compound	symmetry	case	functional	remark	result	lab value
Ga2SbNAs2	P3m1, No. 156	-	HSE	-	density of states N(E) averaged over approximately EF ± 0.4 eV 0.222 states/eV per atom	-
ordered Hf0.5Zr0.5CuGa	P-6m2, No. 187	uniaxial strain ε = +0.5% along [0001]	HSE	-	density of states N(E) averaged over approximately EF ± 0.4 eV 0.511 states/eV per atom; E(ε) − E(0) -0.002 meV/atom; uniaxial stress (tension positive) 0.526 GPa	-
Cr4AlN3	P63/mmc, No. 194	cell parameters taken from Ti4AlN3	AM05	-	density of states N(E) averaged over approximately EF ± 0.4 eV 0.821 states/eV per atom; spin polarization near the Fermi level 47.80 %; maximum spin magnetic moment on a single atom 2.456 μ_B	-
BaCuCrAs2	I-4m2, No. 119	parallel spins	GGA-PBEsol	-	density of states N(E) averaged over approximately EF ± 0.4 eV 0.485 states/eV per atom; spin polarization near the Fermi level 72.77 %; maximum spin magnetic moment on a single atom 2.627 μ_B	-
Y2TiMoCSi2	Cm, No. 8	Cm ordered phase, 33% dissimilar pairs	HSE	-	density of states N(E) averaged over approximately EF ± 0.4 eV 0.322 states/eV per atom; spin polarization near the Fermi level -2.53 %; maximum spin magnetic moment on a single atom 0.675 μ_B	-
Re3HfS4Te4	R3m, No. 160	-	GGA-PBEsol	-	density of states N(E) averaged over approximately EF ± 0.4 eV 0.458 states/eV per atom	-
Ge3Bi2Te6	R3m, No. 160	at a pressure of 4 GPa	optPBE-vdW	-	density of states N(E) averaged over approximately EF ± 0.4 eV 0.283 states/eV per atom	-
Nb2Sn3Te10	C2/m	-	mBEEF	-	density of states N(E) averaged over approximately EF ± 0.4 eV 0.471 states/eV per atom	-
PtMn	P4/mmm, No. 123	uniaxial strain ε = +2.25% along [100]	HISS	doubtful: the run may have ended in a false, metastable or unconverged electronic or spin state	density of states N(E) averaged over approximately EF ± 0.4 eV 0.207 states/eV per atom; maximum spin magnetic moment on a single atom 4.513 μ_B	unstrained PtMn (P4/mmm): ordered moment 4.3 μB (for Mn, neutron diffraction)
NpCo2Si2	I4/mmm, No. 139	-	HSE	-	density of states N(E) averaged over approximately EF ± 0.4 eV 0.344 states/eV per atom; maximum spin magnetic moment on a single atom 3.123 μ_B	-
SbGaNAs	Pmm2, No. 25	-	GGA-PBEsol	doubtful	density of states N(E) averaged over approximately EF ± 0.4 eV 0.315 states/eV per atom	-
Sn4Ta4TeSe3	I4mm	+1% biaxial strain in the (001) plane	rev-vdW-DF2	-	density of states N(E) averaged over approximately EF ± 0.4 eV 0.407 states/eV per atom	-
Cr2Pt9Cu	I4/mmm, No. 139	I4/mmm ordered phase, 67% dissimilar pairs	vdW-DF2	-	density of states N(E) averaged over approximately EF ± 0.4 eV 1.032 states/eV per atom; spin polarization near the Fermi level 33.04 %; maximum spin magnetic moment on a single atom 2.438 μ_B	-
La2Cu2O5	Pbam, No. 55	ε_biax = -2.4% in the (001) plane	HSE12s+SOC	-	density of states N(E) averaged over approximately EF ± 0.4 eV 0.187 states/eV per atom	-
Sc4Pd4SnPb	P4/mnc, No. 128	-	GGA-PBEsol	-	density of states N(E) averaged over approximately EF ± 0.4 eV 0.516 states/eV per atom; configurational energy (P4/m ordering taken as zero) 0.663 meV/atom	-
Pd8CuAgIn6	I4/mmm, No. 139	-	LDA	-	density of states N(E) averaged over approximately EF ± 0.4 eV 0.354 states/eV per atom	-
TiNb2WCo2	I4mm, No. 107	-	optB86b-vdW	-	density of states N(E) averaged over approximately EF ± 0.4 eV 1.123 states/eV per atom	-
ordered Ni5Al0.5Ga0.5As	I4/mmm, No. 139	-	GGA-PBEsol	doubtful: the average over energy may be far from the value at the Fermi level itself, and can even change the other way	density of states N(E) averaged over approximately EF ± 0.4 eV 0.412 states/eV per atom	-
La2CoO4	Cmce	no spin	GGA-PBEsol	-	density of states N(E) averaged over approximately EF ± 0.4 eV 0.385 states/eV per atom; energy difference ΔE relative to the calculation started from ferromagnetic (FM) order 181.9 meV per Co atom	-
Au12Sn3Sb	Fmm2, No. 42	-	TM	-	density of states N(E) averaged over approximately EF ± 0.4 eV 0.276 states/eV per atom	-
Si7C5Ge2	R3m, No. 160	-	GFN1-xTB (tight binding)	-	density of states N(E) averaged over approximately EF ± 0.4 eV 0.291 states/eV per atom	-
Ta6W5Nb	Immm, No. 71	ε_biax = -1% in the (001) plane	LDA	-	density of states N(E) averaged over approximately EF ± 0.4 eV 0.845 states/eV per atom	-
ordered ZrSe1.2Te0.8	P-3m1, No. 164	under biaxial strain of +1% in the (0001) plane, other dimensions fixed	LDA	-	density of states N(E) averaged over approximately EF ± 0.4 eV 0.289 states/eV per atom	-
In3Al5N7P	P3m1	-	r²SCAN	-	density of states N(E) averaged over approximately EF ± 0.4 eV 0.115 states/eV per atom	-
full-Heusler YPd2Bi	-	-	TPSS	-	density of states N(E) averaged over approximately EF ± 0.4 eV 0.332 states/eV per atom	-
CaLa3Au2Si2	P1, No. 1	-	r²SCAN	-	density of states N(E) averaged over approximately EF ± 0.4 eV 0.687 states/eV per atom	-
PbMn6Te7	R3m, No. 160	-	GGA-PBEsol	doubtful	density of states N(E) averaged over approximately EF ± 0.4 eV 0.530 states/eV per atom; spin polarization near the Fermi level -19.67 %; maximum spin magnetic moment on a single atom 4.278 μ_B	-
NbSn3S2Se6	P2/m, No. 10	uniaxial strain ε = -1.5% along [001]	vdW-DF2	-	density of states N(E) averaged over approximately EF ± 0.4 eV 0.277 states/eV per atom	-
CaAs	P-62m, No. 189	-	GGA-PBEsol	-	density of states N(E) averaged over approximately EF ± 0.4 eV 0.145 states/eV per atom	-
Ti3MoAl8	Cm, No. 8	-	r²SCAN	-	density of states N(E) averaged over approximately EF ± 0.4 eV 0.463 states/eV per atom	-
Fe3Ir8	C2/m, No. 12	applied [001]–[010] shear of +1.12%	HSE	-	density of states N(E) averaged over approximately EF ± 0.4 eV 0.483 states/eV per atom; spin polarization near the Fermi level 5.16 %; maximum spin magnetic moment on a single atom 3.514 μ_B	-
Fe2Co9Pd	P3m1, No. 156	uniaxial strain ε = +2% along [0001]	r²SCAN	-	density of states N(E) averaged over approximately EF ± 0.4 eV 0.768 states/eV per atom; spin polarization near the Fermi level -65.81 %; maximum spin magnetic moment on a single atom 2.855 μ_B	-